compound  symmetry  system  observed  theory  calculated bandgap energy [eV]
monoclinic BaTiO$_3$ (barium titanate)  P2$_1$/m  (001)-oriented surface, 18.9 Å film  bulk BaTiO3 (tetragonal, P4mm): band gap 3.3 eV  vdW-DF2  3.46
monoclinic CoCu$_2$Al (010) surface  C2/m  4.0 Å film  -  r2SCAN  0.00
triclinic Cs$_2$Hg$_3$Sn$_2$S$_8$  P$\bar{1}$  -  -  HSE06  2.75
Au2In  -  (101) film, about 9 Å thick, with Cu for the outermost In  -  HSE06  0.00
monoclinic Ag$_5$Zn$_2$Ga$_4$  C2/m  -  -  BEEF-vdW  0.00
monoclinic Zr$_2$N$_2$O  C2/m  -  -  HSE06  2.94
orthorhombic LaFeSi$_2$ (001) surface  Cmcm  8.0 Å film  -  HSE06  0.00
hexagonal Ca$_3$PdIn$_3$Ge$_2$ (10$\bar{1}$0) surface  P$\bar{6}$2m  12.6 Å film  -  optB88-vdW  0.00
ceria (CeO$_2$)  Fm$\bar{3}$m  (111)-oriented surface, 12.5 Å film  bulk CeO2 (cubic, Fm-3m): band gap 3.2 eV  HSE06  3.57
Au3Ag2In  Pmmn  -  -  HSE06  0.00
monoclinic RuIr$_2$Co (010) surface  Cm  4.0 Å film  -  PBEsol+DMFT  0.00
Li8SrCaBi4  P2/m  -  -  LDA  0.36
La3Rh2AgIn3  P-62m  -  -  HSE06  0.00
ZrRh2  Pnma  -  -  PBEsol  0.00
hexagonal Au$_3$Zn  P$\bar{6}$m2  -  -  HSE06  0.00
SrAu3Sn2  C2/m  (100) surface, 8.3 Å film  -  HISS  0.00